Simulation summary

(11-20)-oriented BAlAsSb surface [R3m, rhombohedral], 7.8 Å film | MACE-MPA-0 (machine-learned potential) | γ_surf: 0.55 J m⁻²
NiCu4 [C2/m], (100) surface, 10.7 Å film | r2SCAN (remark: doubtful: it includes the strain energy of another functional's geometry) | γ_surf: 1.93 J m⁻²
Mo2WTaSe8 [P3m1, trigonal], Va_Se[0] center (site 8 of 8), 36-atom cell | GFN1-xTB (tight binding) | D(E) averaged from about 0.4 eV below to about 0.4 eV above EF: 0.322 states/eV per atom
(11-20)-oriented Zn3Cd2S5 surface [R3m, rhombohedral], 5.9 Å film | PBEsol+D3(BJ) | γ_surf: 0.76 J m⁻²
Ta2O5 (tantalum(V) oxide) [Cmmm, orthorhombic], (100)-oriented surface, 7.7 Å film | PBE | ionisation energy: 6.45 eV
(110)-oriented α-PdBi2 surface, 8.2 Å film | PBEsol | D(E) averaged from about 0.2 eV below to about 0.2 eV above EF: 0.488 states/eV per atom
TiHfSi2 [P2_1/m, monoclinic] | PBEsol (remark: doubtful: it includes the strain energy of another functional's geometry) | enthalpy of formation: -0.85 eV/atom
(10-10)-oriented Bi2YLi3 surface [P-3m1, trigonal], 12.1 Å film | PBE | γ_surf: 0.79 J m⁻²
YB6 [Pm-3m], neutral B vacancy, 28-atom cell, Y-rich | LDA (remark: doubtful: it includes the strain energy of another functional's geometry) | defect formation enthalpy ΔHf: 2.53 eV
MoVS2Se2 [P-6m2, hexagonal], W_Mo center, under +2.4% of biaxial strain in the (0001) plane (on the ordered crystal's own axes), 1 in 4 | PBE+D3(BJ) | a: 3.284 Å | lattice parameter c: 12.15 Å | average distance from the dopant site to its 6 nearest neighbors: 2.429 Å | change in average atomic volume: 0.162 %
(11-20)-oriented RuMo surface [P-6m2, hexagonal], 9.7 Å film | SevenNet-l3i5 (machine-learned potential) | γ_surf: 2.64 J m⁻²
Hf2TiCN2 [Imm2] | SevenNet-l3i5 (machine-learned potential) | minimum optical phonon frequency ω_min at the Γ point (imaginary modes negative): 114.2 1/cm